First-principles data

1. (2×2)-O/Ru(0001) (0.25 ML, hcp hollow), surface Ru atom (bonded to H, O and 9 Ru; 1.1 Å below the adsorbate-free surface's top heavy atom; one of 2 alike) beside reacted AlH3(NMe3) (split into C3H11AlN (on O and Ru) and H (on Ru)), surface concentration Γ = 0.99 nm⁻²: r2SCAN on r2SCAN+rVV10 geometries (remark: other products may be lower) net Bader charge of the ruthenium atom in the ground state 0.31 e, Q_Bader of Ru (final state, incl. core-hole charge) -0.01 e
2. bare RuAl(110), surface Ru atom (bonded to 6 Al and 4 Ru, and to N of the adsorbate; 0.2 Å above the adsorbate-free surface's top heavy atom; one of 2 alike) beside intact adsorbed Zr(NMe2)4, coverage 1.00 per nm²: r2SCAN on r2SCAN+rVV10 geometries net Bader charge of the ruthenium atom in the ground state -1.55 e, Q_Bader of Ru (final state, incl. core-hole charge) -1.41 e
3. interstitial Ru in organosilicate glass (SiCOH) with CH2 making up a quarter of the inter-silicon bridges, in the +2 charge state, mean over the most stable site of each cell: DFT (r2SCAN) (remark: the glass is a bond-switching model) net atomic charge of Ru from Bader analysis 1.37 e, total magnetisation 4 μ_B
4. amorphous SiO2 with 2.1 OSiMe3 and 2.1 OH per nm², Ru atom (in O4Ru; bonded to 4 O) of reacted RuO4 (turned into CH3O4Ru (with CH3 from the slab, on Si)), surface concentration Γ = 0.69 nm⁻²: r2SCAN on r2SCAN+rVV10 geometries (remark: one small patch, and a learned potential made the glass; the surface is metastable, as it has a lower form; other products may be lower) net Bader charge of the ruthenium atom in the ground state 1.91 e
5. excess Ru atom in non-crystalline HfAl2O5, in the 0 charge state, mean over the most stable site of each cell: DFT (r2SCAN) (remark: a learned potential made the glass) net atomic charge of Ru from Bader analysis 0.24 e, total magnetisation 0 μ_B
6. Ti2AlC in P63/mmc, Ru_C: DFT (r2SCAN) q_Bader(Ru) -1.33 e, Ru magnetic moment 0.0 μ_B, V_rel 12.6 Å3, shortest Ru-Ti interatomic distance 2.22 angstrom, shortest Ru-C interatomic distance 2.30 angstrom
7. titanium monocarbide in Fm-3m, ruthenium diffusion via vacancies, replacing titanium, with a titanium-site vacancy as its partner: DFT (r2SCAN) QB(Ru, TS) from Bader charge analysis 0.56 e, local magnetic moment on Ru in the transition state 0.0 μ_B, defect relaxation volume in the saddle-point configuration 4.6 Å3, nearest ruthenium-carbon distance at the transition state 1.94 angstrom
8. Ru on Ti's site in amorphous Ti47N33O20, mean over sites: DFT (r2SCAN) (remark: a learned potential made the glass) net atomic charge of Ru from Bader analysis 0.26 e, QTAIM atomic volume of Ru 15.1 Å3, μ(Ru) 0.0 μ_B, separation of the ruthenium atom from its closest neighbor 2.05 angstrom
9. tantalum heminitride in P-31m, interstitial ruthenium (Ru_i) diffusion: DFT (r2SCAN) QB(Ru, TS) from Bader charge analysis -1.13 e, local magnetic moment on Ru in the transition state 0.0 μ_B, defect relaxation volume in the saddle-point configuration 17.2 Å3, nearest ruthenium-tantalum distance at the transition state 2.20 angstrom, nearest ruthenium-nitrogen distance at the transition state 2.76 angstrom
10. interstitial Ru atom in hydrogenated amorphous carbon (a-C:H) containing 36 at.% H, in the -1 charge state, mean over the most stable site of each cell: DFT (r2SCAN) (remark: the glass is a bond-switching model) net atomic charge of Ru from Bader analysis 0.49 e, total magnetisation 1 μ_B